AuNiSn2 (P-6m2) was studied in SCAN, where its density of states N(E) averaged over approximately E_F ± 0.2 eV equals 0.363 states/eV per atom.
RbInS2 (I-42d) (3 GPa) was studied in PBEsol, where its computed VBM–CBM gap equals 1.83 eV.
ZrSiC2 (P6_3mc) ((0001) in-plane biaxial strain of +2%) was studied in PBEsol (remark: doubtful), where its static dielectric constant ε_0 equals 19.4.
Within SevenNet-l3i5 (machine-learned potential), Cu2CdZrSe4 (I-42m) (remark: without LO-TO splitting) is found to have a highest Γ-point phonon frequency of 222 cm-1.